Calculated properties

Compound	System	Functional	Remark	ΔE_f w.r.t. 0.75 SrZrO3 + 0.25 SrSnO3 (both perovskite) [meV per formula unit]
perovskite SrZrO3 with 2 Sn for Zr in 8 formula units	one quasi-random cell, stress-free	GGA-PBEsol	not checked against measurements	-29.4